First-principles data

* Ag-Pd compound Ag8Pd [P-3m1, No. 164]: r²SCAN average DOS within approximately ±0.2 eV of the Fermi level 0.282 states/eV per atom
* Pd-Cu compound Pd5Cu4 [I4/mmm, No. 139]: r²SCAN mean atomic volume 13.5 A^3/atom
* lithium calcium silver phosphide (Li2CaAg2P2) [R-3m, No. 166], -2.4% biaxial strain in the (10-10) plane: HSE06 average DOS within approximately ±0.2 eV of the Fermi level 0.026 states/eV per atom
* Hf-Pt-Ni-Al compound Hf2PtNi3Al2 [P3m1, No. 156]: r²SCAN average DOS within approximately ±0.2 eV of the Fermi level 0.550 states/eV per atom
* W-Mo-Co compound W2MoCo3 [Pmm2, No. 25]: PBEsol average DOS within approximately ±0.2 eV of the Fermi level 1.129 states/eV per atom
* Ni-Co-Al compound Ni2CoAl3 [P4/mmm, No. 123], on the lattice of Pt2CoAl3: HSE06 calculated electronic band gap 0.00 eV
* InGa3Al4N8 [P3m1]: HSE06 calculated lowest direct bandgap 2.638 eV, hole effective mass (harmonic mean over directions) 0.821 mₑ
* CrZn3 [I4/mmm], spins ferromagnetic: r²SCAN total magnetic moment per atom 0.85 μ_B/atom
* ruthenium aluminum silicide (Ru6Al5Si) [Cmmm, No. 65]: r²SCAN average DOS within approximately ±0.4 eV of the Fermi level 0.620 states/eV per atom
* HfCa2GeO6 [I4/m, No. 87]: PBEsol calculated lowest direct bandgap 4.186 eV
* Nb-Co-Ti compound NbCo6Ti5 [Cmmm, No. 65]: vdW-DF total magnetic moment per atom 0.51 μ_B/atom
* CsHSb2MoO9 [P21/c, No. 14]: r²SCAN Debye characteristic temperature from elastic data 253.1 K
* Cd5S2SeTe2 [Cm]: HSE06 ΔHf -0.66 eV atom⁻¹
* zinc mercury sulfide (Zn5HgS6) [P1, No. 1]: r²SCAN hole effective mass (harmonic mean over directions) 0.511 mₑ, median optical transition energy 5.587 eV
* Zn2GeSiP4 [I-4]: HSE06 calculated electronic band gap 1.91 eV
* C3H9ClSi [P21/m, No. 11], at 0.5 GPa: HSE06+D3 largest Cl–ligand distance in the first coordination shell 2.099 Å, (V − V0)/V0 -5.503 %
* MnFe2MgN [P4/mmm], +2% biaxial strain in the (001) plane: LDA average DOS within approximately ±0.2 eV of the Fermi level 0.917 states/eV per atom, spin polarization near EF -11.97 %, largest atomic spin magnetic moment 1.209 μB, magnetocrystalline anisotropy K per atom (K > 0 for an easy axis) -0.039 meV atom⁻¹, magnetocrystalline anisotropy energy density (positive for an easy axis) -0.602 MJ/m³, atomic orbital magnetic moment (most magnetic element) 0.024 μB
* MgMnSe2 [P4/mmm], at 2.5 GPa: PBEsol (remark: not the ground state) average DOS within approximately ±0.4 eV of the Fermi level 0.299 states/eV per atom, spin polarization near EF -2.89 %, largest atomic spin magnetic moment 4.127 μB, magnetocrystalline anisotropy K per atom (K > 0 for an easy axis) -0.011 meV atom⁻¹, magnetocrystalline anisotropy energy density (positive for an easy axis) -0.095 MJ/m³, atomic orbital magnetic moment (most magnetic element) 0.019 μB
* W-Mg compound WMg6 [Fm-3m, No. 225]: PET-OMAD-S (machine-learned potential) compression modulus 55 GPa
* SrCd2Sn2 [P21/m]: PBEsol mean atomic volume 27.4 A^3/atom
* BeNaKGeCl6 [R3, No. 146]: revM06 calculated lowest direct bandgap 6.935 eV
* AsSe2 [R-3m]: SevenNet-0 (machine-learned potential) (remark: doubtful: it includes the strain energy of another functional's geometry) ΔHf -0.08 eV atom⁻¹
* Mn-Fe-Co compound Mn3Fe2Co2 [R3m, No. 160], -0.5% biaxial strain in the (0001) plane: r²SCAN average DOS within approximately ±0.2 eV of the Fermi level 1.405 states/eV per atom, elastic strain energy 1.086 meV atom⁻¹, average in-plane normal stress (+ tensile, − compressive) -3.561 GPa
* Au4In3Sn3Sb2 [R3m]: PBEsol+D3(BJ) (remark: doubtful: it includes the strain energy of another functional's geometry) ΔHf -0.11 eV atom⁻¹
* C14H24N2NiO15P4 [C2/c, No. 15], at 2 GPa: r2SCAN+rVV10 calculated electronic band gap 2.89 eV
* Mg-Cd-Cu-Sn compound MgCdCu3Sn [P63mc, No. 186]: PBEsol compression modulus 98 GPa
* C40 CrSi2 [P6222], -0.5% uniaxial strain along [0001]: r²SCAN a-axis length 4.371 Å, c-axis length 6.285 Å, mass per unit volume 5.182 g/cm^3, average nearest-neighbor distance ⟨dNN⟩ 2.445 Å, minimum distance from Cr to its nearest neighbors 2.447 Å, largest Cr–ligand distance in the first coordination shell 2.527 Å; vs experimental value: unstrained CrSi2 (C40, P6222): density 4910 kg/m³; unstrained CrSi2 (hexagonal CrSi2 type, P6222): a = 4.428, c = 6.369 Å (300 K)
* Co2CdAsP [I4mm, No. 107]: MACE-MPA-0 (machine-learned potential) mean atomic volume 14.8 A^3/atom
* Cd6Sn2S7Se [P3m1, No. 156]: SevenNet-0 (machine-learned potential) ΔHf -0.54 eV atom⁻¹
* Ti-Ag-Al compound TiAg6Al5 [Cmmm, No. 65], +0.5% biaxial strain in the (001) plane: EAM (force field) mean atomic volume 17.0 A^3/atom
* Mg-Pb compound Mg4Pb [P-3m1, No. 164]: MACE-MPA-0 (machine-learned potential) compression modulus 37 GPa
* La2Pd2Tl [P4/mbm], at 1.5 GPa: r²SCAN mean atomic volume 24.6 A^3/atom